GaMe3 adsorbed on bare In0.5Ga0.5As(110) (coverage 0.69 per nm², intact) was studied in r2SCAN+rVV10 (remark: the alloy is an ordered stand-in; at best metastable, as a reacted form is lower in r2SCAN+rVV10), where its deformation energy of the surface equals 0.17 eV, its adsorbate distortion energy equals 0.51 eV, its interaction energy (E$_{int}$) of the distorted fragments, adsorbate and surface equals -1.74 eV and its non-local dispersion part of the adsorption energy equals -0.35 eV. Within r2SCAN + a Boltzmann size-effect model, L12 Mg3In (space group Pm-3m) ((001) top surface, current in that plane and perpendicular to [100], single crystal with fully diffuse surfaces) (remark: not checked against measurements; its bulk resistivity comes from a calculation that missed its lab check) is found to have a resistivity at 295 K for a film thickness of 5 nm of 13.9 uOhm cm, a resistivity at 295 K for a film thickness of 10 nm of 10.3 uOhm cm and a resistivity at 295 K for a film thickness of 20 nm of 8.24 uOhm cm. Within optB88-vdW//r2SCAN+rVV10, the reaction HfCp(NMe2)3 → Hf(C5H5)(NMe2)2* + NMe2* (HfCp(NMe2)3 = (cyclopentadienyl)tris(dimethylamido)hafnium) at a full inhibitor layer of diethyl sulfide (bound by Et2S → C2H5S* + C2H5*; 2.5 per nm²) on Ru (0001), bare (1.57 nm² cell) (remark: not checked against measurements; from a constrained structure, not a true saddle; the inhibitors move aside, over an unknown barrier) is found to have a ΔE‡ relative to the separated reactants of 1.23 eV, a reaction barrier from the adsorbed state of 2.33 eV and an E$_{TS}$(inhibited) − E$_{TS}$(uninhibited), each at its best site of 2.94 eV. (Be, O)-codoped zb-AlN (Be on 4.17% of cation sites, O on 4.17% of anion sites) (stress-free, one quasi-random Al46Be2N46O2 cell) was studied in HSE06 on r2SCAN+rVV10 geometries (remark: this method missed its lab check), where its calculated band gap E$_g$ (counting any defect levels) equals 4.47 eV.